Simulation summary

BeSrPF (P4/nmm) / r2SCAN shifted to the HSE06 gap / theoretical absorption onset relative to the band gap: 0.76 eV / threshold energy for direct absorption of 10 per micrometer: 3.12 eV / absorption coefficient at 589 nm from direct transitions: 0.026 per μm / ideal solar cell efficiency for a 0.5 μm thick absorber with direct absorption only: 7.3 %
Ca2Ir2ZnIn3 (Cm) / DFT (r2SCAN) / DOS at EF: 0.46 per eV per atom
CuNiSr6 (P-31c) / DFT (r2SCAN) / shortest Sr–Ni bond length: 2.98 angstrom / shortest Sr–Cu bond length: 3.09 angstrom
InAuYb (P-62m) / DFT (r2SCAN) / R(450 nm): 56 % / R(550 nm): 60 % / R(633 nm): 63 % / R(650 nm): 62 %
MgSc2GeC (P4/mmm) / DFT (r2SCAN) (remark: metallic, and in good metals electrons carry most of the heat) / K/G: 1.14 / longitudinal sound velocity: 7.57 km/s / sound velocity vT (shear mode): 4.81 km/s / vm: 5.29 km/s / θ_Debye: 614 K / minimum lattice thermal conductivity κ_min: 1.5 W m-1 K-1
Al2GeS4 (C2/m) / DFT (r2SCAN) / elastic stiffness C44: 29.4 GPa / elastic stiffness C55: 39.9 GPa / elastic stiffness C66: 50.9 GPa / elastic stiffness C15: 6.0 GPa / elastic stiffness C25: -14.9 GPa / elastic stiffness C35: -9.8 GPa
RuCuRbF6 (C2/c) / DFT (r2SCAN) / spacing between the uppermost valence band and the next one of like spin: 0.24 eV
Rh2NiMg (P4/mmm) / DFT (r2SCAN) / elastic stiffness C11: 296 GPa / elastic stiffness C12: 71.7 GPa / elastic stiffness C13: 157 GPa / elastic stiffness C33: 210 GPa / elastic stiffness C44: 120 GPa / elastic stiffness C66: 49.3 GPa
ZrScAsP (P4/mmm) / DFT (r2SCAN) / optical dielectric constant (real part, 633 nm): 5.0 / imaginary part of the dielectric function at 633 nm: 9.0
YRh3Sn2 (P6mm) / DFT (r2SCAN) / EFG tensor eigenvalue Vzz for Y: 15.2 ×10²¹ V/m² / quadrupole asymmetry parameter for yttrium: 0.00 / EFG tensor eigenvalue Vzz for Rh: -5.13 ×10²¹ V/m² / quadrupole asymmetry parameter for rhodium: 0.05 / EFG tensor eigenvalue Vzz for Sn: -19.4 ×10²¹ V/m² / quadrupole asymmetry parameter for tin: 0.00
RuNiS4 (P21/c) / DFT (r2SCAN) / average Bader charge of Ni: 0.78 e / average Bader charge of Ru: 0.68 e / average Bader charge of S: -0.36 e
UBa3Li2O6 (C2/m) / r2SCAN+U / magnetization M: 0.0 Bohr magnetons per atom